DFT results

calcium copper silicide CaCu$_2$Si (P6$_3$/mmc, no. 194) / LDA / density of states within about 0.2 eV of the Fermi level: 0.357 states/eV per atom
Cd$_2$SnGeAs$_4$ (I-42m, no. 121) / BEEF-vdW / density of states within about 0.2 eV of the Fermi level: 0.149 states/eV per atom
ordered Hf$_{0.5}$Zr$_{0.5}$Ni (Amm2, no. 38) / HSE06 / density of states within about 0.2 eV of the Fermi level: 0.434 states/eV per atom / mean Fermi velocity: 4.117 10⁵ m/s
barium ruthenium carbide BaRu$_2$C$_2$ (I4/mmm, no. 139), on the lattice of BaFe2C2 / LDA / density of states within about 0.2 eV of the Fermi level: 0.686 states/eV per atom